First-principles data

(100) Hf2TiGa2 surface (No. 127), 10.4 Å film by r2SCAN -> mean distance to the nearest neighbour 2.661 Å, distance between the film's outermost nuclei 9.011 Å, shortest distance between two atoms 2.507 Å
(110) TaAuAg surface (No. 129), 6.0 Å film by r2SCAN -> mean distance to the nearest neighbour 2.829 Å, distance between the film's outermost nuclei 4.218 Å, shortest distance between two atoms 2.763 Å
(110) NbRu3Ge2 surface (No. 123), 4.2 Å film by r2SCAN -> mean distance to the nearest neighbour 2.611 Å, distance between the film's outermost nuclei 2.310 Å, shortest distance between two atoms 2.598 Å
(100) PdF4 surface (No. 43), 13.8 Å film by PBEsol -> mean distance to the nearest neighbour 1.886 Å, distance between the film's outermost nuclei 13.59 Å, shortest distance between two atoms 1.842 Å
Ca6PdBi2, (10-10) film, about 7 Å thick (on the ordered crystal's own axes), with Y for the outermost Ca by PBEsol -> mean distance to the nearest neighbour 3.083 Å, height between the outermost atoms 4.981 Å, distance from a replaced site to the nearest atom of the rest of the film 3.085 Å
(101) HfTaGe surface (No. 129), 10.2 Å film by r2SCAN -> mean distance to the nearest neighbour 2.714 Å, distance between the film's outermost nuclei 8.758 Å, shortest distance between two atoms 2.647 Å
(110) Ta2WCu surface (No. 123), 6.9 Å film by r2SCAN -> mean distance to the nearest neighbour 2.688 Å, distance between the film's outermost nuclei 4.534 Å, shortest distance between two atoms 2.680 Å
(101) La3Cu2 surface (No. 139), 3.6 Å film by r2SCAN -> mean distance to the nearest neighbour 2.965 Å, distance between the film's outermost nuclei 2.665 Å, shortest distance between two atoms 2.893 Å